First-principles data

Task: estimate the r2SCAN+rVV10 result for LiBa2Ag3Sb4 (P-4m2).
Answer: Ba-5d N(EF) per eV per Ba atom 0.20, Ag-4d N(EF) per eV per Ag atom 0.097, Sb-5s N(EF) per eV per Sb atom 0.029 and Sb-5p N(EF) per eV per Sb atom 0.54

Q: What does DFT (r2SCAN) give for La3AlGe (C2/m)?
A: The La-5d N(EF) per eV per La atom is 0.59, the La-4f N(EF) per eV per La atom is 0.056, the Al-3p N(EF) per eV per Al atom is 0.19, the Ge-4s N(EF) per eV per Ge atom is 0.009 and the Ge-4p N(EF) per eV per Ge atom is 0.16.